Calculated properties

crystal	space group	method	result
HfNi2Si	P63/mmc	DFT-PBEsol	G 100 GPa; modulus of elasticity in tension 257 GPa
MoAs2O6 (010) surface	Aea2	band alignment in G0W0 (on r2SCAN's bands)	G₀W₀ ionisation potential (IP) 8.51 eV; G0W0 electron affinity of the most stable surface 5.19 eV